DFT-PBEsol gives Ru2Ge in Immm an enthalpy of formation of 0.0 eV atom⁻¹.
vdW-DF-C09 gives NaLi4NBr2 in R-3m (remark: doubtful: it includes the strain energy of another functional's geometry) an enthalpy of formation of -1.2 eV atom⁻¹.
DFT-HSE06 gives LaNbO4 in I4_1/amd an enthalpy of formation of -3.2 eV atom⁻¹.
TM predicts that Ni2InSb in P-6m2 has an enthalpy of formation of -0.2 eV atom⁻¹.
PET-OMAD-S (machine-learned potential) predicts that NaGeP in R3m has an enthalpy of formation of -0.3 eV atom⁻¹.
DFT (LDA) gives FeTaTeSe2 in Pm (remark: not the ground state; doubtful: it includes the strain energy of another functional's geometry) an enthalpy of formation of -0.3 eV atom⁻¹.
DFT-PBEsol predicts that Mo2GeSi3 in P4/mmm has an enthalpy of formation of -0.5 eV atom⁻¹.
DFT-PBEsol gives AuIn in P6_3/mmc an enthalpy of formation of -0.2 eV atom⁻¹. Measurements on AuIn (phase not stated) find a formation enthalpy of -10.8 kcal/mol (298.15 K).
DFT (LDA) gives Co7Ag in Fm-3m an enthalpy of formation of 0.2 eV atom⁻¹.
DFT-r2SCAN predicts that NbMnPt2 in I4/mmm (remark: not the ground state) has an enthalpy of formation of -0.7 eV atom⁻¹.
DFT-HSE06 gives CdSn4S5 in R-3m an enthalpy of formation of -0.4 eV atom⁻¹.
DFT-r2SCAN gives Sr2CuN2 in I4/mmm an enthalpy of formation of -0.6 eV atom⁻¹.
TM gives NbGeAs in I4mm an enthalpy of formation of -0.5 eV atom⁻¹.
DFT-HSE06 gives Cu2ZnIn2Se3S2 in Cm an enthalpy of formation of -0.7 eV atom⁻¹.
PET-OMat-S (machine-learned potential) gives AlGa2Ge in P4/mmm an enthalpy of formation of 0.1 eV atom⁻¹.
DFT-HSE06 predicts that Na3TaSeS3 in Cm has an enthalpy of formation of -1.2 eV atom⁻¹.
WC gives CaAuZn3 in I4mm an enthalpy of formation of -0.3 eV atom⁻¹.
DFT-r2SCAN predicts that AlInSSe2 in Cc has an enthalpy of formation of -0.9 eV atom⁻¹.
r²SCAN+rVV10 predicts that Ti3Fe in Immm has an enthalpy of formation of -0.1 eV atom⁻¹.
DFT (LDA) predicts that ordered GeSe0.5Te0.5 in R3m has an enthalpy of formation of -0.1 eV atom⁻¹.
DFT-PBEsol gives MoAs2 in Cmc2_1 an enthalpy of formation of -0.3 eV atom⁻¹.
DFT-r2SCAN predicts that B2Al3P3Sb2 in R3m has an enthalpy of formation of -0.1 eV atom⁻¹.
DFT-r2SCAN predicts that Sr3GeO4 in Amm2 has an enthalpy of formation of -2.6 eV atom⁻¹.
DFT-HSE06 predicts that CrMo3Ru2 in R-3m has an enthalpy of formation of 0.5 eV atom⁻¹.
PET-OMat-S (machine-learned potential) gives YNiAs in P6_3/mmc an enthalpy of formation of -1.1 eV atom⁻¹.
PET-MAD-S 1.6 (machine-learned potential) predicts that BaSrCaF6 in Imm2 has an enthalpy of formation of -4.2 eV atom⁻¹.
PET-OMat-S (machine-learned potential) gives LiScNiSi in F-43m an enthalpy of formation of -0.6 eV atom⁻¹.
PET-OMAD-S (machine-learned potential) gives PbGe12Si3 in P3m1 an enthalpy of formation of 0.1 eV atom⁻¹.
DFT-HSE06 predicts that Hg3Te2Cl2 in I2_13 has an enthalpy of formation of -0.5 eV atom⁻¹.
DFT-PBEsol predicts that Ba3Mn2O8 in R-3m has an enthalpy of formation of -2.4 eV atom⁻¹.
RPA@r²SCAN gives CaAl2Ge2O8 in P-3 an enthalpy of formation of -2.7 eV atom⁻¹.
DFT-r2SCAN predicts that AuSn2In in P4/mmm has an enthalpy of formation of 0.1 eV atom⁻¹.